Simulation summary

transition-state theory on r2SCAN+rVV10 gives the reaction MoF6 → MoF4* + F* + F* (in which further bonds part too) on bare tungsten(110) (1.13 nm² cell, gas at 10 Pa) (remark: this method missed its lab check on sticking probabilities; a higher saddle may lie on the way; a structure isn't fully relaxed; other bonds change too; the saddle may be that of another motion; with estimated vibrations) a log10 of the net rate per site in s⁻¹, ignoring competing reactions (150 °C) of 4.2, a log10 of the net rate per site in s⁻¹, ignoring competing reactions (250 °C) of 4.2, a log10 of the net rate per site in s⁻¹, ignoring competing reactions (350 °C) of 4.2 and a log10 of the net rate per site in s⁻¹, ignoring competing reactions (450 °C) of 4.1. PBEsol ΔSCF on r2SCAN+rVV10 geometries gives an N atom (in C2H6N; bonded to 2 C, and to Si of the surface) of reacted Sn(NMe2)4 (split into C6H19N3Sn (with H from the slab, on Si) and C2H6N (on Si)) on silicon (100) surface (2×1) whose dimers each carry one hydrogen atom and one OH group, with all the groups on the same side of the row (coverage 0.85 per nm²) (remark: its lab check passed, but had no case like this; other products may be lower) a core-level N 1s binding energy (from the vacuum level of the adsorbate-free surface, calibrated to one measured line) of 403.02 eV. rev-vdW-DF2 gives F adatom on free-standing monolayer SnO (remark: not checked against measurements) a binding energy of the free neutral atom to the sheet (positive if bound) of 3.32 eV. PBEsol on r2SCAN+rVV10 geometries gives perovskite CaZrO3 ((001) film at -3% biaxial strain, space group P21/m, pseudocubic axes a ≤ b) (remark: not checked against measurements) a mean Born effective charge of O along a of -2.79 e, a mean Born effective charge of O along b of -2.69 e and a mean Born effective charge of O along c of -2.73 e. r2SCAN+rVV10 gives the reaction Ti(acac)4* + 4 H* (on O) → Ti vacancy holding 4 H + Ti(acac)4(g) at a top Ti atom (originally bonded to 5 O) on bare anatase TiO2(101) (1.55 nm² cell) (remark: not checked against measurements; crowded by its periodic images) a desorption energy of the etch product of 3.37 eV. r2SCAN+rVV10//rev-vdW-DF2 predicts that the reaction Ru(EtCp)(dmpd)(g) + 4 H2(g) → Ru(s) + 7 C2H4(g) (dmpd: 2,4-dimethylpentadienyl) (remark: this method missed its lab check, putting depositions too far uphill) has an electronic reaction energy of 2.52 eV, a reaction free energy with each gas at 1 bar (200 °C) of 0.45 eV, a reaction free energy with each gas at 1 bar (300 °C) of -0.05 eV and a reaction free energy with each gas at 1 bar (400 °C) of -0.52 eV. r2SCAN+rVV10 gives an inhibitor layer of hexanethiol (bound by HexSH → C6H13S* + H*, opening a bond of the surface) on amorphous Si3N4 with 4.3 NH2 and 4.3 NH per nm² (1.16 nm² cell, 0.9 molecules per nm²) (remark: one patch of a glass that a learned potential made; sensitive to the site; the slab has a lower form; this layer may not form) a mean length of the S-Si bonds to the surface of 2.16 Å, a mean Bader charge of a molecule's largest adsorbed fragment of -0.74 e and a change in the cell's dipole moment from the uninhibited surface (positive if its positive end points outward) of 0.02 e Å. r²SCAN predicts that an O dangling bond (backed by one Si) with added H near the interface of SiO2 on Si(001) (model 4) (3.1 Å into the amorphous SiO2 from interface 2) (remark: one site in one model; a lower structure may be missing; the same calculation in HSE06 missed its lab check) has a binding energy (positive if bound) relative to interstitial H 4.5 Å into the amorphous SiO2 (Fermi level at the VBM of Si) of 2.85 eV, a binding energy (positive if bound) relative to interstitial H 4.5 Å into the amorphous SiO2 (Fermi level at mid-gap of Si) of 2.85 eV and a binding energy (positive if bound) relative to interstitial H 4.5 Å into the amorphous SiO2 (Fermi level at the CBM of Si) of 2.65 eV. RPBE//rev-vdW-DF2 predicts that the reaction tmm* → CH2C(CH)CH2* + H* on Al-terminated RuAl(100) (tmm: trimethylenemethane) (remark: not checked against measurements) has a reaction energy (each species adsorbed separately) of 0.78 eV. GGA-PBEsol gives a free-standing (110) slab, 1.2 nm thick, of cubic CoAl (Pm$\bar{3}$m) (6 atomic layers, with 8.9 N atoms/nm² adsorbed in an ordered layer on the top face, 300 K, current along [001]) (remark: not checked against measurements; the adsorbed layer is unstable against desorbing as molecules) a ballistic conductance per width (Fermi level shifted by -0.2 eV) of 10.1 G₀/nm, a ballistic conductance per width (Fermi level shifted by -0.1 eV) of 8.91 G₀/nm, a ballistic conductance per width (Fermi level shifted by +0.1 eV) of 7.83 G₀/nm and a ballistic conductance per width (Fermi level shifted by +0.2 eV) of 8.29 G₀/nm. rev-vdW-DF2 gives COH adsorbed on Mo(111) a net Bader charge on the adsorbate of -1.03 e, a work function change on adsorption (one adsorbate per 1.2 nm²) of 0.01 eV and a highest harmonic wavenumber of the adsorbate of 3309 cm-1. scalar-relativistic MP2 predicts that an isolated pair of neutral Kr and Sn atoms (lowest electronic state found, relative to the separate atoms) (remark: not checked against measurements) has an interaction energy (0.4 Å apart) of 5127.2 eV, an interaction energy (0.45 Å apart) of 3613.2 eV, an interaction energy (0.5 Å apart) of 2627.9 eV, an interaction energy (0.6 Å apart) of 1504.8 eV, an interaction energy (0.7 Å apart) of 912.4 eV and an interaction energy (0.8 Å apart) of 557.4 eV. PBEsol on rescaled r2SCAN geometries gives the substitutional Ti-Ti pair on Al sites in cubic NiAl (Pm$\bar{3}$m) (CsCl type structure, 108-site supercell, 2.95 Å apart, on lattice sites 2.86 Å apart, sharing 4 host neighbours) (remark: not checked against measurements) a binding energy (positive if they attract) of -0.183 eV. r²SCAN predicts that S$_\text{i}$ diffusion in cubic Pd (Fm$\bar{3}$m) (at the highest saddle for diffusion in three dimensions, S next to 4 Pd) (remark: run without spin, though r2SCAN would give the crystal moments) has a shortest S-Pd distance of 2.08 Å, a distance of S from the nearest ideal Pd site of 1.60 Å and a length of S's hop of 1.69 Å. r²SCAN predicts that an O atom (bonded to 1 In, 1 Ga and 1 Zn; 3.54 Å from the defect) at interstitial H (charge -1; as a hydroxyl; nearest metals Zn at 2.4 Å, In at 2.7 Å, Zn at 2.8 Å, In at 2.9 Å and In at 2.9 Å) in reduced-density amorphous InGaZnO$_4$ (ρ = 5.24 g cm⁻³) (remark: not checked against measurements; a learned potential made the glass; it may ionize in a larger cell; metals trap two of the electrons, and in HSE06 such forms are almost never as stable as charge +1; without the cell's charged background, about 0.2 eV higher per unit of positive charge; with the core hole its sign may differ) has an initial-state O 1s binding-energy shift (relative to its element's mean in the defect-free film) of 0.00 eV and an initial-state O 1s binding-energy shift (relative to the same atom without the defect) of -0.11 eV. GGA-PBEsol predicts that B at the fcc Cu Σ9 (221)[1$\bar{1}$0] symmetric tilt GB (one solute atom per 0.77 nm²) (remark: only its sign in r2SCAN was checked against measurements) has a Rice-Wang change in the work of separation per solute atom (negative if embrittling) (solute at its most stable site on either fracture surface) of 0.76 eV.